| crystal | system | method | remark | result |
|---|---|---|---|---|
| B on Si's site with added H near the interface of SiO2 on Si0.75Ge0.25(001) strained to Si | 3.5 Å into the Si0.75Ge0.25 from interface 1 | HISS | one site in one model; one charge is only metastable; the same calculation in HSE06 missed its lab check | E(0/-1) − E_V, with E_V of Si0.75Ge0.25 1.42 eV |
| Ge interstitial near the interface between HfO2/SiO2 and Si0.75Ge0.25(001) strained to Si | 1.4 Å into the amorphous SiO2 from interface 4, the lower (001) face of Si0.75Ge0.25 against SiO2, bonded to 3 O at charge +2, bonded to 1 H + 1 O + 2 Si at charge 0 | HISS | one site in one model; one charge is only metastable; the defect moves or rebonds away from this site; not converged with the cell's size; its depth differs with its charge; the same calculation in HSE06 missed its lab check | E(+1/0) − E_V, with E_V of Si0.75Ge0.25 -2.14 eV |
| interstitial H near the interface of pseudomorphic Si on Si0.75Ge0.25(001) | 4.1 Å into the Si0.75Ge0.25 from interface 1, bonded to 2 Si at charge +1, bonded to 1 Si at charge -1 | DFT-HSE06 | one site in one model; a metastable level; this method missed its lab check | E(+1/0) − E_V, with E_V of Si0.75Ge0.25 0.72 eV; trap level (+1/0) below E_C of Si0.75Ge0.25 0.29 eV; E(+1/0) − E_V, with E_V of Si 0.88 eV; E_C − E_t (+1/0, Si) 0.10 eV; E(0/-1) − E_V, with E_V of Si0.75Ge0.25 0.34 eV; trap level (0/-1) below E_C of Si0.75Ge0.25 0.67 eV |